Compound  Case  Theory  Remark  Result
scandium–lutetium neutral-atom pair in isolation  lowest electronic state found, head-on collision, by centre-of-mass energy  scalar-relativistic PBE0  not checked against measurements  internuclear separation at closest approach for E = 1 eV 2.053 Å; internuclear separation at closest approach for E = 3 eV 1.859 Å; internuclear separation at closest approach for E = 10 eV 1.606 Å; internuclear separation at closest approach for E = 30 eV 1.345 Å; internuclear separation at closest approach for E = 100 eV 1.064 Å; internuclear separation at closest approach for E = 300 eV 0.833 Å
rubidium–technetium neutral-atom pair in isolation  lowest electronic state found, head-on collision, by centre-of-mass energy  scalar-relativistic ωB97M-V  not checked against measurements  internuclear separation at closest approach for E = 1 eV 2.236 Å; internuclear separation at closest approach for E = 3 eV 1.949 Å; internuclear separation at closest approach for E = 10 eV 1.687 Å; internuclear separation at closest approach for E = 30 eV 1.438 Å; internuclear separation at closest approach for E = 100 eV 1.151 Å; internuclear separation at closest approach for E = 300 eV 0.906 Å
nitrogen–zinc neutral-atom pair in isolation  lowest electronic state found, head-on collision, by centre-of-mass energy  scalar-relativistic Hartree-Fock  not checked against measurements  internuclear separation at closest approach for E = 1000 eV 0.3759 Å; internuclear separation at closest approach for E = 3000 eV 0.232 Å
palladium–tin neutral-atom pair in isolation  lowest electronic state found, head-on collision, by centre-of-mass energy  scalar-relativistic PBE0  not checked against measurements  internuclear separation at closest approach for E = 1000 eV 0.712 Å; internuclear separation at closest approach for E = 3000 eV 0.515 Å
an isolated pair of neutral O and Tc atoms  lowest electronic state found, head-on collision, by centre-of-mass energy  scalar-relativistic r2SCAN  not checked against measurements; r2SCAN's free Tc atom has a configuration that isn't the lowest in CCSD(T)  internuclear separation at closest approach for E = 1 eV 1.290 Å; internuclear separation at closest approach for E = 3 eV 1.250 Å; internuclear separation at closest approach for E = 10 eV 1.154 Å; internuclear separation at closest approach for E = 30 eV 1.012 Å; internuclear separation at closest approach for E = 100 eV 0.820 Å
an isolated pair of neutral Tc and W atoms  lowest electronic state found, head-on collision, by centre-of-mass energy  scalar-relativistic MP2  not checked against measurements; lacks spin-orbit coupling, which matters here  internuclear separation at closest approach for E = 100 eV 1.141 Å
an isolated pair of neutral C and Y atoms  lowest electronic state found, head-on collision, by centre-of-mass energy  scalar-relativistic r2SCAN  not checked against measurements  internuclear separation at closest approach for E = 1000 eV 0.3952 Å; internuclear separation at closest approach for E = 3000 eV 0.2485 Å
sulfur–tantalum neutral-atom pair in isolation  lowest electronic state found, head-on collision, by centre-of-mass energy  scalar-relativistic r2SCAN  not checked against measurements  internuclear separation at closest approach for E = 1000 eV 0.577 Å; internuclear separation at closest approach for E = 3000 eV 0.4082 Å
selenium–niobium neutral-atom pair in isolation  lowest electronic state found, head-on collision, by centre-of-mass energy  scalar-relativistic ωB97M-V  not checked against measurements  internuclear separation at closest approach for E = 1000 eV 0.624 Å; internuclear separation at closest approach for E = 3000 eV 0.448 Å
an isolated pair of neutral Xe and Pt atoms  lowest electronic state found, head-on collision, by centre-of-mass energy  scalar-relativistic ωB97M-V  not checked against measurements; lacks spin-orbit coupling, which matters here  internuclear separation at closest approach for E = 1 eV 2.095 Å; internuclear separation at closest approach for E = 3 eV 1.970 Å; internuclear separation at closest approach for E = 10 eV 1.770 Å; internuclear separation at closest approach for E = 30 eV 1.545 Å; internuclear separation at closest approach for E = 100 eV 1.275 Å
silicon–platinum neutral-atom pair in isolation  lowest electronic state found, head-on collision, by centre-of-mass energy  scalar-relativistic Hartree-Fock  not checked against measurements  internuclear separation at closest approach for E = 1000 eV 0.575 Å; internuclear separation at closest approach for E = 3000 eV 0.4022 Å
hydrogen–iodine neutral-atom pair in isolation  lowest electronic state found, head-on collision, by centre-of-mass energy  scalar-relativistic CCSD(T)  not checked against measurements  internuclear separation at closest approach for E = 1 eV 1.153 Å; internuclear separation at closest approach for E = 3 eV 1.093 Å; internuclear separation at closest approach for E = 10 eV 0.962 Å; internuclear separation at closest approach for E = 30 eV 0.780 Å; internuclear separation at closest approach for E = 100 eV 0.544 Å; internuclear separation at closest approach for E = 300 eV 0.3613 Å
an isolated pair of neutral Y and Pt atoms  lowest electronic state found, head-on collision, by centre-of-mass energy  scalar-relativistic r2SCAN  not checked against measurements; lacks spin-orbit coupling, which matters here  internuclear separation at closest approach for E = 1 eV 1.742 Å; internuclear separation at closest approach for E = 3 eV 1.694 Å; internuclear separation at closest approach for E = 10 eV 1.580 Å; internuclear separation at closest approach for E = 30 eV 1.411 Å; internuclear separation at closest approach for E = 100 eV 1.176 Å
vanadium–tantalum neutral-atom pair in isolation  lowest electronic state found, head-on collision, by centre-of-mass energy  scalar-relativistic PBE0  not checked against measurements  internuclear separation at closest approach for E = 300 eV 0.833 Å; internuclear separation at closest approach for E = 1000 eV 0.622 Å; internuclear separation at closest approach for E = 3000 eV 0.4473 Å
an isolated pair of neutral Os and Pt atoms  lowest electronic state found, head-on collision, by centre-of-mass energy  scalar-relativistic r2SCAN  not checked against measurements  internuclear separation at closest approach for E = 1000 eV 0.775 Å; internuclear separation at closest approach for E = 3000 eV 0.587 Å
an isolated pair of neutral Kr and La atoms  lowest electronic state found, head-on collision, by centre-of-mass energy  scalar-relativistic Hartree-Fock  not checked against measurements  internuclear separation at closest approach for E = 1000 eV 0.698 Å; internuclear separation at closest approach for E = 3000 eV 0.4917 Å
manganese–platinum neutral-atom pair in isolation  lowest electronic state found, head-on collision, by centre-of-mass energy  scalar-relativistic PBE0  not checked against measurements; lacks spin-orbit coupling, which matters here  internuclear separation at closest approach for E = 1 eV 1.760 Å; internuclear separation at closest approach for E = 3 eV 1.684 Å; internuclear separation at closest approach for E = 10 eV 1.529 Å; internuclear separation at closest approach for E = 30 eV 1.322 Å; internuclear separation at closest approach for E = 100 eV 1.076 Å
chromium–arsenic neutral-atom pair in isolation  lowest electronic state found, head-on collision, by centre-of-mass energy  scalar-relativistic PBE0  not checked against measurements  internuclear separation at closest approach for E = 1000 eV 0.540 Å; internuclear separation at closest approach for E = 3000 eV 0.381 Å
silver–mercury neutral-atom pair in isolation  lowest electronic state found, head-on collision, by centre-of-mass energy  scalar-relativistic CCSD(T)  not checked against measurements; less sure, as one determinant describes the pair poorly  internuclear separation at closest approach for E = 300 eV 1.010 Å
cobalt–iridium neutral-atom pair in isolation  lowest electronic state found, head-on collision, by centre-of-mass energy  scalar-relativistic Hartree-Fock  not checked against measurements  internuclear separation at closest approach for E = 300 eV 0.858 Å; internuclear separation at closest approach for E = 1000 eV 0.649 Å; internuclear separation at closest approach for E = 3000 eV 0.4735 Å
an isolated pair of neutral Ge and Re atoms  lowest electronic state found, head-on collision, by centre-of-mass energy  scalar-relativistic PBE0  not checked against measurements; lacks spin-orbit coupling, which matters here  internuclear separation at closest approach for E = 1 eV 1.817 Å; internuclear separation at closest approach for E = 3 eV 1.745 Å; internuclear separation at closest approach for E = 10 eV 1.598 Å; internuclear separation at closest approach for E = 30 eV 1.394 Å; internuclear separation at closest approach for E = 100 eV 1.128 Å
manganese–indium neutral-atom pair in isolation  lowest electronic state found, head-on collision, by centre-of-mass energy  scalar-relativistic PBE0  not checked against measurements  internuclear separation at closest approach for E = 1 eV 2.146 Å; internuclear separation at closest approach for E = 3 eV 1.939 Å; internuclear separation at closest approach for E = 10 eV 1.664 Å; internuclear separation at closest approach for E = 30 eV 1.403 Å; internuclear separation at closest approach for E = 100 eV 1.102 Å; internuclear separation at closest approach for E = 300 eV 0.839 Å
beryllium–sodium neutral-atom pair in isolation  lowest electronic state found, head-on collision, by centre-of-mass energy  scalar-relativistic ωB97M-V  not checked against measurements  internuclear separation at closest approach for E = 1000 eV 0.2093 Å; internuclear separation at closest approach for E = 3000 eV 0.1113 Å
an isolated pair of neutral Ga and Pd atoms  lowest electronic state found, head-on collision, by centre-of-mass energy  scalar-relativistic r2SCAN  not checked against measurements  internuclear separation at closest approach for E = 1 eV 1.741 Å; internuclear separation at closest approach for E = 3 eV 1.671 Å; internuclear separation at closest approach for E = 10 eV 1.525 Å; internuclear separation at closest approach for E = 30 eV 1.335 Å; internuclear separation at closest approach for E = 100 eV 1.094 Å; internuclear separation at closest approach for E = 300 eV 0.856 Å